{"compound": "nitrided SiO2/Si(001)", "system": "Si atom (bonded to 2 O at 1.63 to 1.64 Å and 2 N at 1.79 Å; 2.8 Å into the amorphous SiO2 from the interface) in a stack", "method": "HSE06 ΔSCF", "remark": "atoms' shifts narrowly missed their lab check; one small model of the interface; the frozen core made Si's shifts 12% too large in test molecules; includes this model's interface dipole", "Si 2p core-level shift with respect to the mean binding energy in the silicon interior [eV]": 3.88}